Calculated properties

r²SCAN + one-dimensional multiphonon theory with HSE06 coupling run on β-Si3N4 in P63/m, interstitial Rh, net spin 1 μB at charge -2 and 0 μB at charge -3 (remark: one charge is never the lowest (negative U); the same atoms are lower as another defect; the repulsion is overstated; such values missed their lab check badly, and real capture can be far faster) finished: direct nonradiative multiphonon electron capture cross section at T = 300 K, initial charge state -2 = 1.8e-19 cm²
PBE0-D3(BJ)//ωB97X-D3(BJ) run on gas-phase dissociative ionization e⁻ + SiMe2(NHMe) → SiMe(NHMe)⁺ + CH3 + 2 e⁻ (remark: not checked against measurements) finished: thermochemical onset at 0 K = 9.73 eV
optB88-vdW//rev-vdW-DF2 run on reaction Al(CH3)3* → Al(CH3)2* + CH3* on Al-terminated θ-CuAl2(001) precovered with 2.2 hfac per nm², 1.83 nm² cell, hfac: hexafluoroacetylacetonate (remark: the same calculation in rev-vdW-DF2 missed its lab check on clean surfaces' barriers; the surface itself rearranges; counts from the reactant's rearranged layer; the search may have missed a lower arrangement of the layer) finished: transition-state energy relative to the gas-phase reactant = -0.25 eV
rev-vdW-DF2 run on hydrogen diffusion toward the stepped Ir(211) surface from below, 7 H adatoms per cell (9.6 nm⁻²), the most weakly bound one resurfacing from its preferred site at most 2.15 Å deep to its preferred surface site while the rest remain adsorbed (remark: not checked against measurements) finished: overall barrier height excluding zero-point energy = 0.04 eV, ZPE(TS) − ZPE(IS) = 0.03 eV, kinetic prefactor (300 °C) = 8.9e+12 s⁻¹